Calculations on a complex of substitutional Ba on the Hf site and substitutional Nb on the Hf site in m-HfO2 (charge 0, spin 1/2, about C1 symmetry, nucleus: Ba with 8 O at 2.41 to 3.27 Å, part of the defect, 4.42 Å from the atom with the most spin) with DD-PBE0 on HSE06 geometries (remark: this charge is never the stable one; the isotropic part lacks core polarization) yield an isotropic ¹³⁷Ba hyperfine coupling a of 84.3 MHz and an anisotropic ¹³⁷Ba hyperfine parameter b (A∥ = a + 2b) of 27.7 MHz.